Simulation summary

TaAl₃ (tantalum trialuminide) in I4/mmm, tetragonal, D0₂₂, [100] uniaxial-stress tension (transverse and shear stresses zero) by DFT (r2SCAN) -> separation of the tantalum–aluminum neighbours most extended by the load at 0% applied tensile strain 2.861 Å, separation of the tantalum–aluminum neighbours most extended by the load at 1% applied tensile strain 2.872 Å, separation of the tantalum–aluminum neighbours most extended by the load at 2.5% applied tensile strain 2.891 Å, separation of the tantalum–aluminum neighbours most extended by the load at 5% applied tensile strain 2.924 Å, separation of the tantalum–aluminum neighbours most extended by the load at 7.5% applied tensile strain 2.958 Å, separation of the tantalum–aluminum neighbours most extended by the load at 10% applied tensile strain 2.994 Å